H-covered Si(111), reaction GeH3(g) + H* → GeH4(g) (abstraction by a radical) at a surface Si atom, 1.15 nm² cell
functional: rev-vdW-DF2//r2SCAN+rVV10
remark: not checked against measurements
energy of adsorption before reaction, with negative values for bound states: -0.21 eV
E(separated products) − E(separated reactants): -0.26 eV
reaction energy from separated reactants to adsorbed products, before desorption: -0.42 eV
energy cost of desorbing the gaseous product from the surface: 0.16 eV

OH-terminated SiO2(101) (α-cristobalite, single silanols, 4.9 OH nm⁻²), etch step (*O)SnF3 + H2O(g) → *OH + SnF3(OH)(g) (H2O breaking the last Sn-O back bond; once the site has reacted with 2 HF; Sn in place of the reacting Si atom; the site also has a dative bond to *OH), 1.63 nm² cell
functional: RPBE//r2SCAN+rVV10
remark: not checked against measurements
energy change on adsorption of the intact reactant (negative if bound): -0.62 eV
net energy change from separated reactants to separated products at the best site located: 0.02 eV

H-covered AlN(000-1), reaction GeH4(g) + H* → GeH3* + H2(g) (exchange with a surface group; the molecule's Ge atom gives one of its own H atoms to the leaving group, and takes the surface's) at a surface N atom, H on three top atoms in four, 1.00 nm² cell
functional: rev-vdW-DF2//r2SCAN+rVV10
remark: not checked against measurements
energy change on reactant adsorption (adsorbed minus separated): -0.28 eV
net energy change from isolated reactants to isolated products: 0.00 eV
reaction energy from isolated reactants to adsorbed products (before desorption): -0.09 eV
ΔE for desorption of the volatile product: 0.10 eV

MgF2(110), ligand transfer F* + BCl3 → Cl* + BFCl2, which hands Cl to a top Mg atom (originally bonded to 5 F; already with 1 Cl in place of as many F), 1.58 nm² cell
functional: r2SCAN+rVV10
remark: not checked against measurements
energy of adsorption before the reaction step (negative if bound): -1.10 eV
reaction energy from the separated reactants to the adsorbed products, before desorption: -0.37 eV

β-Si3N4(0001) surface with 6.0 NH2/nm² and 6.0 NH/nm², reaction N-H* + SiH3(NsBu2) → N-SiH3* + HNsBu2 (first ligand exchange; NsBu2 = di-sec-butylamido), 1.50 nm² cell
functional: HSE06-D3(BJ)//r2SCAN+rVV10 with a ωB97M-V cluster correction
remark: not checked against measurements
energy change on reactant adsorption (adsorbed minus separated): -0.70 eV
net energy change from isolated reactants to isolated products: -0.48 eV
reaction energy from isolated reactants to adsorbed products (before desorption): -0.73 eV
ΔE for desorption of the volatile product: 0.25 eV

H/Ge(110) at a coverage of one H on every top-layer Ge atom, etch step (*Ge)(*GeH)2Ge(NH2) + H2O(g) → (*Ge)(*GeH)Ge(NH2)(OH) + *GeH2 (H2O breaking the Ge-Ge chain bond), 1.36 nm² cell
functional: r2SCAN+rVV10
remark: not checked against measurements
energy change on adsorption of the intact reactant (negative if bound): -0.37 eV
ΔE (separated reactants → product): 0.95 eV

InF3(01-12), ligand transfer F* + BBr3 → Br* + BFBr2, which hands Br to a top In atom (originally bonded to 6 F), 1.17 nm² cell
functional: ωB97M-V//r2SCAN+rVV10
remark: not checked against measurements
energy of adsorption before the reaction step (negative if bound): -1.55 eV
energy of reaction between the separated reactants and the separated products: -1.21 eV
reaction energy from the separated reactants to the adsorbed products, before desorption: -1.31 eV

clean InN(000-1)-2×2 with In adatoms, reaction NH3(g) → NH2* + H* (dissociative adsorption; NH2 goes to the In adatom and H to the N rest atom) at an adatom and the nearest rest atom (bare In and bare N), 1.30 nm² cell
functional: HSE06-D3(BJ)//r2SCAN+rVV10
remark: not checked against measurements
energy of adsorption before reaction, with negative values for bound states: -1.20 eV
reaction energy ΔE, separated reactants → product: -2.66 eV

β-ZrF4(100) with one ZrF4 adunit, ligand transfer F* + AlCl(CH3)2 → CH3* + AlFCl(CH3), which hands CH3 to the added Zr atom (originally bonded to 6 F), 1.54 nm² cell
functional: rev-vdW-DF2//r2SCAN+rVV10
remark: not checked against measurements
energy of adsorption before the reaction step (negative if bound): -1.34 eV
E_rxn for the most stable form of the surface found, isolated reactants to isolated products: 0.43 eV

LiF(100), ligand transfer F* + Zn(acac)2 → acac* + ZnF(acac), which hands acac to a top Li atom (originally bonded to 5 F), 1.18 nm² cell
functional: RPBE//r2SCAN+rVV10
remark: not checked against measurements; crowded by its periodic images
energy of adsorption before the reaction step (negative if bound): 0.88 eV

(100)-oriented Si0.5Ge0.5 with every surface dimer passivated as Si–OH and Ge–H, on alternate sides of the dimer row, etch step (*Ge)(*GeH)(*Si)Si(OH) + HCl(g) → (*Ge)(*Si)SiCl(OH) + *GeH2 (HCl breaking the Si-Ge dimer bond), at the Si that starts bonded to O at 1.66, Si at 2.36, Ge at 2.40 and Ge at 2.46 Å, whose 2.46 Å bond breaks, 1.22 nm² cell
functional: r2SCAN+rVV10
remark: not checked against measurements; one random arrangement of the alloy
energy change on adsorption of the intact reactant (negative if bound): -0.47 eV
ΔE (separated reactants → product): -1.11 eV

otherwise adsorbate-free GaN(10-10) surface, reaction Ga(CH3)3(g) + NH2* → NH(Ga(CH3)2)* + CH4(g) (exchange with a surface group; the two bonds swap partners) at a surface Ga atom, a neighbouring N bears H, 1.32 nm² cell
functional: r2SCAN+rVV10
remark: not checked against measurements
energy of adsorption before reaction, with negative values for bound states: -1.67 eV
E(separated products) − E(separated reactants): -1.48 eV
reaction energy from separated reactants to adsorbed products, before desorption: -1.83 eV
energy cost of desorbing the gaseous product from the surface: 0.35 eV